Q: What does RPBE give for a (110)-oriented surface of antiperovskite Ca₃PbO (Pm3̄m)?
A: The adsorption energy of intact CO (RPBE) is -0.70 eV.

Q: What does RPBE give for a (001)-oriented surface of O1 Pb1 Sm2 (P4/nmm)?
A: The adsorption energy of intact CO (RPBE) is -0.40 eV.

Task: estimate the RPBE result for a (010)-oriented surface of Al3 La2 Si1 (Pmm2).
Answer: adsorption energy of intact CO (RPBE) -2.17 eV